Relaxed structures from a DFT study of the reaction O-Ni(acac)* + HCOOH → O-Ni(O2CH)* + Hacac (co-reactant's ligand exchange; following O-H* + Ni(acac)2 → O-Ni(acac)* + Hacac; the grafted Ni is bonded to one O and one OH of the surface) on α-cristobalite SiO2(101) with 4.9 single silanols per nm²

They can include metastable forms and reference structures, such as a clean host or a free molecule. Learned potentials proposed many of the starting structures, and made any amorphous part.

A slab (CH16NiO66Si32), relaxed in r2SCAN+rVV10 with the first 40 atoms held:
116
Lattice="12.8567 0 0 -2.0524 12.6918 0 0 0 27.5" pbc="T T F"
H 7.08 2.814 6
H 3.353 5.987 6
H -0.375 9.16 6
H 8.755 12.333 6
H 1.73 0.184 6.474
H 10.859 3.357 6.474
H 7.132 6.53 6.474
H 3.405 9.703 6.474
O 5.86 1.102 7.332
O 2.133 4.275 7.332
O 11.262 7.448 7.332
O 7.535 10.621 7.332
Si 6.589 2.542 7.355
Si 2.862 5.715 7.355
Si -0.866 8.888 7.355
Si 8.264 12.061 7.355
Si 2.254 0.294 7.843
O 9.266 0.518 7.774
Si 11.383 3.467 7.843
O 5.539 3.691 7.774
Si 7.656 6.64 7.843
O 1.812 6.864 7.774
Si 3.929 9.813 7.843
O 10.942 10.037 7.774
O 0 2.816 7.898
O 9.129 5.989 7.898
O 5.402 9.162 7.898
O 1.675 12.335 7.898
Si 5.232 0.017 8.345
O 2.383 1.84 8.29
Si 1.505 3.19 8.345
O 11.512 5.013 8.29
Si 10.634 6.363 8.345
O 7.785 8.186 8.29
Si 6.907 9.536 8.345
O 4.058 11.358 8.29
O 7.806 2.577 8.414
O 4.078 5.75 8.414
O 0.351 8.923 8.414
O 9.48 12.096 8.414
Si 9.103 1.717 8.857
O 10.406 2.672 8.866
Si 5.377 4.893 8.858
O 6.681 5.847 8.864
Si 1.649 8.067 8.856
O 2.957 9.016 8.863
Si 10.782 11.238 8.857
O -0.777 12.198 8.862
O 5.245 0.683 9.809
O 1.518 3.824 9.827
O 10.64 6.99 9.831
O 6.951 10.18 9.819
O 8.898 1.142 10.359
O 5.183 4.354 10.372
O 1.444 7.519 10.361
O 10.61 10.666 10.358
Si 4.543 0.416 11.233
O 0.022 2.187 11.245
O 5.494 8.481 11.202
Si 6.266 9.904 11.242
O 1.743 11.68 11.187
Si 0.832 3.592 11.264
O 9.19 5.326 11.266
Si 9.968 6.751 11.273
O 5.211 11.096 11.543
O 3.53 1.622 11.578
O -0.168 4.818 11.587
O 8.949 7.961 11.603
Si 9.355 1.331 11.904
Si 5.622 4.543 11.922
Si 1.905 7.745 11.9
Si 11.082 10.883 11.899
O 3.38 7.126 12.128
O 10.831 0.746 12.157
O 7.097 3.95 12.179
O -0.302 10.305 12.173
O 5.74 0.462 12.336
O 9.433 2.89 12.306
O 5.724 6.103 12.348
O 2.043 9.297 12.3
O -1.699 12.456 12.264
Si 12.379 1.138 12.384
O 1.984 3.598 12.399
Si 8.651 4.299 12.409
O 11.126 6.785 12.401
Si 4.921 7.5 12.369
O 7.405 9.955 12.386
Si 1.253 10.714 12.426
Si 3.301 2.722 12.749
Si -0.4 5.93 12.746
Si 8.737 9.097 12.743
Si 4.965 12.236 12.651
O 8.311 0.487 12.833
O 4.567 3.728 12.84
O 0.86 6.938 12.84
O 10.009 10.089 12.823
O -0.256 1.828 13.845
O 5.127 8.296 13.791
O 1.554 11.48 13.786
O 8.898 4.983 13.867
H 4.742 10.454 14.049
O 4.513 11.401 14.03
H 3.189 1.035 14.237
H 0.638 1.761 14.206
O 2.974 1.975 14.154
H 9.809 4.949 14.192
O -0.742 5.191 14.157
H 6.017 8.234 14.168
O 8.376 8.391 14.165
H -0.368 4.315 14.303
H 8.763 7.528 14.348
Ni 2.856 11.814 15.02
O 1.643 12.457 16.373
O 3.789 12.339 16.605
C 2.662 12.647 17.097
H 4.627 0.369 18.106

A slab (CH16NiO66Si32, net moment 2 μB), relaxed in r2SCAN+rVV10 with the first 40 atoms held:
116
Lattice="12.8567 0 0 -2.0524 12.6918 0 0 0 27.5" pbc="T T F"
H 7.08 2.814 6
H 3.353 5.987 6
H -0.375 9.16 6
H 8.755 12.333 6
H 1.73 0.184 6.474
H 10.859 3.357 6.474
H 7.132 6.53 6.474
H 3.405 9.703 6.474
O 5.86 1.102 7.332
O 2.133 4.275 7.332
O 11.262 7.448 7.332
O 7.535 10.621 7.332
Si 6.589 2.542 7.355
Si 2.862 5.715 7.355
Si -0.866 8.888 7.355
Si 8.264 12.061 7.355
Si 2.254 0.294 7.843
O 9.266 0.518 7.774
Si 11.383 3.467 7.843
O 5.539 3.691 7.774
Si 7.656 6.64 7.843
O 1.812 6.864 7.774
Si 3.929 9.813 7.843
O 10.942 10.037 7.774
O 0 2.816 7.898
O 9.129 5.989 7.898
O 5.402 9.162 7.898
O 1.675 12.335 7.898
Si 5.232 0.017 8.345
O 2.383 1.84 8.29
Si 1.505 3.19 8.345
O 11.512 5.013 8.29
Si 10.634 6.363 8.345
O 7.785 8.186 8.29
Si 6.907 9.536 8.345
O 4.058 11.358 8.29
O 7.806 2.577 8.414
O 4.078 5.75 8.414
O 0.351 8.923 8.414
O 9.48 12.096 8.414
Si 9.107 1.719 8.853
O 10.407 2.675 8.865
Si 5.379 4.895 8.852
O 6.681 5.85 8.862
Si 1.65 8.063 8.852
O 2.952 9.02 8.862
Si 10.779 11.236 8.854
O -0.776 12.193 8.863
O 5.216 0.648 9.835
O 1.524 3.828 9.825
O 10.656 7.012 9.82
O 6.941 10.19 9.818
O 1.464 7.455 10.335
O 10.571 10.656 10.346
O 8.923 1.148 10.357
O 5.207 4.338 10.358
O 9.208 5.351 11.239
O 5.446 8.544 11.208
Si 6.259 9.941 11.249
Si 4.545 0.445 11.29
O 0.073 2.172 11.254
Si 0.852 3.593 11.268
Si 9.986 6.772 11.261
O 1.695 11.737 11.321
O -0.171 4.803 11.59
O 8.961 7.975 11.593
O 5.248 11.16 11.582
O 3.587 1.69 11.651
Si 9.411 1.367 11.888
Si 5.681 4.578 11.889
Si 1.934 7.703 11.867
Si 11.067 10.853 11.878
O 10.875 0.753 12.148
O 3.408 7.094 12.13
O -0.334 10.212 12.097
O 7.143 3.955 12.158
O 5.811 6.149 12.249
O 2.056 9.271 12.185
O -1.664 12.422 12.244
O 9.511 2.93 12.265
O 5.752 0.461 12.386
Si 12.431 1.113 12.383
O 2 3.63 12.403
Si 8.695 4.318 12.385
O 11.145 6.796 12.39
Si 4.945 7.506 12.356
O 7.402 9.953 12.392
Si 1.201 10.631 12.424
Si -0.389 5.93 12.736
Si 8.731 9.094 12.743
Si 5.024 12.302 12.693
O 8.353 0.576 12.838
Si 3.351 2.826 12.792
O 4.614 3.835 12.844
O 0.886 6.92 12.824
O 9.996 10.093 12.831
O 8.941 4.999 13.845
O 5.174 8.23 13.806
O -0.194 1.772 13.854
O 1.433 11.175 13.899
O 4.677 11.538 14.134
H 0.7 1.699 14.215
O 3.041 2.193 14.246
H 9.854 4.967 14.166
O -0.746 5.214 14.156
H 6.07 8.15 14.163
O 8.372 8.37 14.158
H 5.022 10.638 14.239
H 8.764 7.508 14.33
H -0.307 4.382 14.359
H 3.788 1.876 14.782
Ni 2.783 11.769 14.934
O 5.187 0.985 15.524
C 5.62 0.502 16.618
O 3.575 11.951 16.78
H 5.988 1.174 17.402

A slab (CH16NiO66Si32, net moment 2 μB), relaxed in r2SCAN+rVV10 with the first 40 atoms held:
116
Lattice="12.8567 0 0 -2.0524 12.6918 0 0 0 27.5" pbc="T T F"
H 7.08 2.814 6
H 3.353 5.987 6
H -0.375 9.16 6
H 8.755 12.333 6
H 1.73 0.184 6.474
H 10.859 3.357 6.474
H 7.132 6.53 6.474
H 3.405 9.703 6.474
O 5.86 1.102 7.332
O 2.133 4.275 7.332
O 11.262 7.448 7.332
O 7.535 10.621 7.332
Si 6.589 2.542 7.355
Si 2.862 5.715 7.355
Si -0.866 8.888 7.355
Si 8.264 12.061 7.355
Si 2.254 0.294 7.843
O 9.266 0.518 7.774
Si 11.383 3.467 7.843
O 5.539 3.691 7.774
Si 7.656 6.64 7.843
O 1.812 6.864 7.774
Si 3.929 9.813 7.843
O 10.942 10.037 7.774
O 0 2.816 7.898
O 9.129 5.989 7.898
O 5.402 9.162 7.898
O 1.675 12.335 7.898
Si 5.232 0.017 8.345
O 2.383 1.84 8.29
Si 1.505 3.19 8.345
O 11.512 5.013 8.29
Si 10.634 6.363 8.345
O 7.785 8.186 8.29
Si 6.907 9.536 8.345
O 4.058 11.358 8.29
O 7.806 2.577 8.414
O 4.078 5.75 8.414
O 0.351 8.923 8.414
O 9.48 12.096 8.414
Si 9.107 1.719 8.853
O 10.408 2.675 8.865
Si 5.379 4.895 8.852
O 6.681 5.85 8.862
Si 1.65 8.063 8.852
O 2.952 9.02 8.863
Si 10.779 11.236 8.854
O -0.776 12.193 8.864
O 5.216 0.648 9.834
O 1.525 3.828 9.825
O 10.656 7.011 9.82
O 6.939 10.191 9.818
O 1.464 7.454 10.335
O 10.57 10.656 10.345
O 8.925 1.148 10.358
O 5.207 4.338 10.358
O 9.208 5.35 11.239
O 5.447 8.543 11.207
Si 6.259 9.94 11.25
Si 4.545 0.445 11.29
O 0.075 2.171 11.254
Si 0.852 3.593 11.268
Si 9.987 6.771 11.261
O 1.696 11.736 11.319
O -0.171 4.802 11.59
O 8.961 7.974 11.593
O 5.247 11.157 11.586
O 3.586 1.689 11.652
Si 9.412 1.367 11.888
Si 5.681 4.578 11.889
Si 1.934 7.701 11.866
Si 11.067 10.852 11.877
O 3.409 7.093 12.129
O -0.333 10.211 12.094
O 10.876 0.754 12.15
O 7.143 3.954 12.159
O 2.056 9.27 12.184
O -1.663 12.42 12.244
O 9.511 2.93 12.266
O 5.811 6.149 12.251
O 5.752 0.462 12.386
Si 12.432 1.112 12.384
O 2 3.629 12.403
Si 8.694 4.318 12.385
O 11.145 6.795 12.39
Si 4.945 7.506 12.356
O 7.403 9.953 12.392
Si 1.201 10.63 12.421
Si -0.389 5.929 12.736
Si 8.732 9.093 12.743
Si 5.024 12.303 12.694
O 8.354 0.576 12.838
Si 3.351 2.826 12.792
O 4.614 3.835 12.844
O 0.886 6.919 12.823
O 9.997 10.092 12.831
O 8.941 4.999 13.845
O 5.172 8.23 13.806
O -0.19 1.771 13.854
O 1.435 11.174 13.896
O 4.675 11.543 14.137
H 0.705 1.701 14.212
O 3.041 2.194 14.246
H 9.854 4.967 14.166
O -0.745 5.213 14.157
H 6.068 8.151 14.163
O 8.373 8.37 14.158
H 5.012 10.64 14.24
H 8.764 7.506 14.33
H -0.306 4.381 14.359
H 3.786 1.878 14.785
Ni 2.781 11.774 14.933
O 5.169 0.978 15.552
C 5.586 0.488 16.649
O 3.547 11.935 16.798
H 5.93 1.155 17.447

A slab (CH16NiO66Si32), relaxed in r2SCAN+rVV10 with the first 40 atoms held:
116
Lattice="12.8567 0 0 -2.0524 12.6918 0 0 0 27.5" pbc="T T F"
H 7.08 2.814 6
H 3.353 5.987 6
H -0.375 9.16 6
H 8.755 12.333 6
H 1.73 0.184 6.474
H 10.859 3.357 6.474
H 7.132 6.53 6.474
H 3.405 9.703 6.474
O 5.86 1.102 7.332
O 2.133 4.275 7.332
O 11.262 7.448 7.332
O 7.535 10.621 7.332
Si 6.589 2.542 7.355
Si 2.862 5.715 7.355
Si -0.866 8.888 7.355
Si 8.264 12.061 7.355
Si 2.254 0.294 7.843
O 9.266 0.518 7.774
Si 11.383 3.467 7.843
O 5.539 3.691 7.774
Si 7.656 6.64 7.843
O 1.812 6.864 7.774
Si 3.929 9.813 7.843
O 10.942 10.037 7.774
O 0 2.816 7.898
O 9.129 5.989 7.898
O 5.402 9.162 7.898
O 1.675 12.335 7.898
Si 5.232 0.017 8.345
O 2.383 1.84 8.29
Si 1.505 3.19 8.345
O 11.512 5.013 8.29
Si 10.634 6.363 8.345
O 7.785 8.186 8.29
Si 6.907 9.536 8.345
O 4.058 11.358 8.29
O 7.806 2.577 8.414
O 4.078 5.75 8.414
O 0.351 8.923 8.414
O 9.48 12.096 8.414
Si 9.106 1.72 8.85
O 10.407 2.675 8.865
Si 5.377 4.891 8.855
O 6.678 5.849 8.864
Si 1.648 8.065 8.853
O 2.955 9.015 8.864
Si 10.784 11.238 8.857
O -0.777 12.2 8.861
O 5.264 0.685 9.804
O 1.531 3.828 9.827
O 10.647 7.004 9.825
O 6.89 10.17 9.835
O 1.429 7.489 10.344
O 8.921 1.142 10.351
O 5.192 4.312 10.353
O 10.628 10.666 10.361
Si 4.546 0.421 11.217
O 0.038 2.197 11.238
O 9.154 5.382 11.25
O 1.74 11.688 11.167
Si 0.851 3.598 11.267
Si 9.968 6.783 11.266
O 5.477 8.523 11.319
Si 6.254 9.94 11.298
O 3.525 1.629 11.53
O -0.151 4.821 11.592
O 8.975 8.012 11.596
O 5.229 11.147 11.664
Si 9.404 1.386 11.878
Si 5.643 4.512 11.897
Si 1.912 7.712 11.875
Si -1.746 10.893 11.896
O 3.374 7.061 12.083
O 10.859 0.763 12.159
O 9.512 2.953 12.231
O 7.121 3.917 12.16
O 2.069 9.273 12.234
O -0.276 10.312 12.184
O -1.663 12.469 12.247
O 5.726 0.492 12.331
O 5.748 6.077 12.279
Si 12.411 1.145 12.378
O 1.997 3.585 12.413
Si 8.664 4.321 12.38
O 11.124 6.782 12.397
Si 4.903 7.447 12.398
O 7.435 9.998 12.402
Si 1.292 10.693 12.398
Si 3.321 2.704 12.727
Si -0.399 5.934 12.745
Si 4.991 12.359 12.699
O 8.338 0.612 12.836
O 4.59 3.706 12.825
O 0.86 6.943 12.838
Si 8.762 9.132 12.75
O 10.037 10.121 12.835
O -0.214 1.823 13.844
O 1.719 11.42 13.756
O 8.906 4.975 13.852
O 5.006 8.077 13.893
O 3.02 1.901 14.11
H 3.34 0.987 14.162
H 0.689 1.756 14.185
H 9.821 4.954 14.168
O -0.746 5.195 14.156
O 8.418 8.424 14.173
O 4.628 11.752 14.212
H -0.362 4.325 14.308
H 5.885 8.17 14.276
H 8.823 7.572 14.364
Ni 3.046 10.712 14.824
H 5.359 11.436 14.757
O 2.067 9.334 15.735
O 4.111 9.884 16.188
C 3.115 9.127 16.409
H 3.162 8.329 17.156

A slab (CH16NiO66Si32, net moment 2 μB), relaxed in r2SCAN+rVV10 with the first 40 atoms held:
116
Lattice="12.8567 0 0 -2.0524 12.6918 0 0 0 27.5" pbc="T T F"
H 7.08 2.814 6
H 3.353 5.987 6
H -0.375 9.16 6
H 8.755 12.333 6
H 1.73 0.184 6.474
H 10.859 3.357 6.474
H 7.132 6.53 6.474
H 3.405 9.703 6.474
O 5.86 1.102 7.332
O 2.133 4.275 7.332
O 11.262 7.448 7.332
O 7.535 10.621 7.332
Si 6.589 2.542 7.355
Si 2.862 5.715 7.355
Si -0.866 8.888 7.355
Si 8.264 12.061 7.355
Si 2.254 0.294 7.843
O 9.266 0.518 7.774
Si 11.383 3.467 7.843
O 5.539 3.691 7.774
Si 7.656 6.64 7.843
O 1.812 6.864 7.774
Si 3.929 9.813 7.843
O 10.942 10.037 7.774
O 0 2.816 7.898
O 9.129 5.989 7.898
O 5.402 9.162 7.898
O 1.675 12.335 7.898
Si 5.232 0.017 8.345
O 2.383 1.84 8.29
Si 1.505 3.19 8.345
O 11.512 5.013 8.29
Si 10.634 6.363 8.345
O 7.785 8.186 8.29
Si 6.907 9.536 8.345
O 4.058 11.358 8.29
O 7.806 2.577 8.414
O 4.078 5.75 8.414
O 0.351 8.923 8.414
O 9.48 12.096 8.414
Si 9.106 1.721 8.849
O 10.407 2.676 8.865
Si 5.376 4.889 8.855
O 6.678 5.847 8.864
Si 1.653 8.065 8.862
O 2.954 9.022 8.86
Si 10.779 11.238 8.852
O -0.777 12.194 8.863
O 5.274 0.673 9.813
O 1.516 3.829 9.828
O 10.644 7.006 9.824
O 6.908 10.175 9.828
O 5.184 4.295 10.346
O 10.562 10.668 10.347
O 8.921 1.148 10.352
O 1.493 7.51 10.372
Si 4.531 0.435 11.217
O 9.136 5.393 11.246
O 1.669 11.734 11.164
O 0.011 2.228 11.263
Si 0.836 3.624 11.272
Si 9.952 6.794 11.259
O 5.441 8.546 11.286
Si 6.234 9.952 11.272
O 3.541 1.672 11.512
O -0.146 4.864 11.595
O 8.954 8.025 11.576
O 5.224 11.179 11.594
Si 9.384 1.397 11.883
Si 5.626 4.523 11.888
Si 1.92 7.782 11.921
Si 11.043 10.9 11.877
O -0.352 10.284 12.119
O 10.838 0.779 12.184
O 9.49 2.965 12.234
O 7.103 3.932 12.165
O 5.727 6.093 12.224
O 3.379 7.171 12.242
O 2.024 9.358 12.234
O -1.694 12.474 12.222
O 5.683 0.442 12.367
Si 12.392 1.157 12.391
O 1.988 3.61 12.411
Si 8.646 4.336 12.38
O 11.1 6.803 12.398
Si 4.943 7.49 12.426
O 7.396 10.001 12.398
Si 1.182 10.738 12.372
Si 3.312 2.727 12.722
Si -0.406 5.98 12.745
Si 8.722 9.135 12.734
Si 4.985 12.338 12.685
O 8.305 0.625 12.828
O 4.575 3.734 12.836
O 0.834 7.007 12.84
O 9.984 10.137 12.839
O 8.892 4.998 13.848
O 1.459 11.497 13.759
O -0.213 1.799 13.866
O 5.291 8.101 13.892
H 3.219 0.946 14.07
O 3.005 1.894 14.087
H 6.232 8.125 14.12
O 8.362 8.399 14.144
H 0.7 1.76 14.184
H 9.804 4.965 14.17
O -0.755 5.25 14.16
O 4.656 11.642 14.161
H 8.787 7.556 14.335
H -0.299 4.429 14.368
H 5.366 11.266 14.694
Ni 2.853 10.924 14.827
O 2.728 8.941 15.112
C 3.491 9.09 16.102
O 3.887 10.254 16.413
H 3.813 8.223 16.69

A slab (CH16NiO66Si32, net moment 2 μB), relaxed in r2SCAN+rVV10 with the first 40 atoms held:
116
Lattice="12.8567 0 0 -2.0524 12.6918 0 0 0 27.5" pbc="T T F"
H 7.08 2.814 6
H 3.353 5.987 6
H -0.375 9.16 6
H 8.755 12.333 6
H 1.73 0.184 6.474
H 10.859 3.357 6.474
H 7.132 6.53 6.474
H 3.405 9.703 6.474
O 5.86 1.102 7.332
O 2.133 4.275 7.332
O 11.262 7.448 7.332
O 7.535 10.621 7.332
Si 6.589 2.542 7.355
Si 2.862 5.715 7.355
Si -0.866 8.888 7.355
Si 8.264 12.061 7.355
Si 2.254 0.294 7.843
O 9.266 0.518 7.774
Si 11.383 3.467 7.843
O 5.539 3.691 7.774
Si 7.656 6.64 7.843
O 1.812 6.864 7.774
Si 3.929 9.813 7.843
O 10.942 10.037 7.774
O 0 2.816 7.898
O 9.129 5.989 7.898
O 5.402 9.162 7.898
O 1.675 12.335 7.898
Si 5.232 0.017 8.345
O 2.383 1.84 8.29
Si 1.505 3.19 8.345
O 11.512 5.013 8.29
Si 10.634 6.363 8.345
O 7.785 8.186 8.29
Si 6.907 9.536 8.345
O 4.058 11.358 8.29
O 7.806 2.577 8.414
O 4.078 5.75 8.414
O 0.351 8.923 8.414
O 9.48 12.096 8.414
Si 9.107 1.72 8.852
O 10.408 2.675 8.865
Si 5.379 4.895 8.852
O 6.68 5.85 8.862
Si 1.65 8.063 8.852
O 2.952 9.02 8.862
Si 10.779 11.236 8.854
O -0.776 12.193 8.864
O 5.216 0.65 9.834
O 1.524 3.83 9.824
O 10.656 7.011 9.82
O 6.938 10.189 9.819
O 1.465 7.455 10.336
O 10.571 10.656 10.346
O 8.926 1.148 10.357
O 5.206 4.334 10.357
O 9.205 5.353 11.239
O 5.447 8.543 11.213
Si 4.545 0.444 11.289
O 0.075 2.173 11.254
Si 0.852 3.595 11.267
Si 9.985 6.772 11.261
Si 6.259 9.94 11.252
O 1.697 11.734 11.313
O -0.173 4.803 11.589
O 8.962 7.977 11.592
O 5.248 11.159 11.587
O 3.582 1.686 11.652
Si 9.414 1.369 11.887
Si 5.681 4.573 11.889
Si 1.934 7.702 11.867
Si 11.069 10.853 11.877
O 10.877 0.755 12.15
O 3.408 7.092 12.132
O -0.332 10.213 12.096
O 7.144 3.951 12.156
O 5.81 6.144 12.247
O 2.057 9.27 12.186
O -1.662 12.422 12.242
O 9.514 2.932 12.261
O 5.75 0.461 12.386
Si 12.433 1.114 12.383
O 2.002 3.633 12.399
Si 8.694 4.318 12.383
O 11.143 6.796 12.39
Si 4.946 7.502 12.359
O 7.404 9.954 12.393
Si 1.204 10.632 12.42
Si -0.39 5.93 12.736
Si 8.733 9.095 12.743
Si 5.025 12.306 12.693
O 8.354 0.58 12.836
Si 3.348 2.824 12.791
O 4.616 3.828 12.844
O 0.885 6.92 12.823
O 9.998 10.094 12.832
O 8.94 4.997 13.845
O 5.176 8.216 13.812
O -0.189 1.773 13.854
O 1.437 11.184 13.892
O 4.679 11.554 14.14
H 0.707 1.705 14.211
O 3.029 2.195 14.245
H 9.853 4.964 14.165
O -0.747 5.214 14.156
H 6.074 8.139 14.165
O 8.375 8.371 14.158
H 8.771 7.51 14.332
H 5.046 10.668 14.271
H -0.305 4.383 14.36
H 3.768 1.873 14.787
Ni 2.784 11.766 14.937
O 5.155 0.981 15.546
C 5.595 0.495 16.634
O 3.577 11.942 16.78
H 5.945 1.163 17.43

A slab (CH16NiO66Si32, net moment 2 μB), relaxed in r2SCAN+rVV10 with the first 40 atoms held:
116
Lattice="12.8567 0 0 -2.0524 12.6918 0 0 0 27.5" pbc="T T F"
H 7.08 2.814 6
H 3.353 5.987 6
H -0.375 9.16 6
H 8.755 12.333 6
H 1.73 0.184 6.474
H 10.859 3.357 6.474
H 7.132 6.53 6.474
H 3.405 9.703 6.474
O 5.86 1.102 7.332
O 2.133 4.275 7.332
O 11.262 7.448 7.332
O 7.535 10.621 7.332
Si 6.589 2.542 7.355
Si 2.862 5.715 7.355
Si -0.866 8.888 7.355
Si 8.264 12.061 7.355
Si 2.254 0.294 7.843
O 9.266 0.518 7.774
Si 11.383 3.467 7.843
O 5.539 3.691 7.774
Si 7.656 6.64 7.843
O 1.812 6.864 7.774
Si 3.929 9.813 7.843
O 10.942 10.037 7.774
O 0 2.816 7.898
O 9.129 5.989 7.898
O 5.402 9.162 7.898
O 1.675 12.335 7.898
Si 5.232 0.017 8.345
O 2.383 1.84 8.29
Si 1.505 3.19 8.345
O 11.512 5.013 8.29
Si 10.634 6.363 8.345
O 7.785 8.186 8.29
Si 6.907 9.536 8.345
O 4.058 11.358 8.29
O 7.806 2.577 8.414
O 4.078 5.75 8.414
O 0.351 8.923 8.414
O 9.48 12.096 8.414
Si 9.105 1.72 8.852
O 10.408 2.673 8.865
Si 5.376 4.893 8.861
O 6.682 5.844 8.864
Si 1.646 8.067 8.854
O 2.957 9.012 8.865
Si 10.78 11.239 8.851
O -0.775 12.195 8.862
O 5.286 0.647 9.827
O 1.538 3.826 9.826
O 10.636 6.994 9.83
O 6.962 10.145 9.836
O 10.578 10.674 10.346
O 8.909 1.147 10.354
O 5.169 4.357 10.374
O 1.403 7.521 10.354
Si 4.581 0.355 11.243
O 0.05 2.166 11.212
O 5.526 8.44 11.243
O 1.76 11.63 11.173
Si 0.862 3.567 11.263
O 9.192 5.328 11.26
Si 9.978 6.748 11.279
Si 6.306 9.858 11.274
O 3.569 1.565 11.569
O -0.14 4.782 11.605
O 8.968 7.956 11.635
O 5.264 11.067 11.574
Si 9.387 1.35 11.887
Si 5.617 4.521 11.926
Si 1.889 7.71 11.887
Si 11.076 10.884 11.874
O 3.359 7.06 12.046
O 10.859 0.748 12.134
O 7.1 3.929 12.141
O -0.317 10.256 12.086
O 9.462 2.907 12.295
O 2.034 9.258 12.322
O -1.657 12.454 12.251
O 5.744 0.354 12.388
Si 12.408 1.129 12.361
O 2.014 3.534 12.399
Si 8.646 4.299 12.395
O 5.691 6.069 12.395
O 11.148 6.751 12.392
Si 4.882 7.468 12.374
O 7.427 9.897 12.435
Si 1.22 10.668 12.388
Si 3.331 2.657 12.743
Si 5.036 12.217 12.672
O 8.342 0.518 12.821
O 4.588 3.67 12.844
Si -0.39 5.894 12.758
Si 8.792 9.082 12.797
O 10.016 10.132 12.827
O 0.868 6.906 12.852
O -0.233 1.833 13.818
O 5.041 8.307 13.76
O 1.476 11.432 13.771
O 8.827 4.98 13.861
H 3.181 0.903 14.112
O 3.024 1.861 14.13
O 4.736 11.404 14.11
H 0.657 1.758 14.188
H 9.731 5.064 14.191
O -0.722 5.154 14.169
H 5.197 10.547 14.163
H -0.433 4.239 14.265
H 8.323 7.531 14.334
O 8.699 8.413 14.263
H 4.394 8.219 14.476
Ni 2.889 11.069 14.915
O 3.266 9.239 15.624
C 2.474 9.502 16.59
O 1.949 10.636 16.662
H 2.261 8.731 17.338
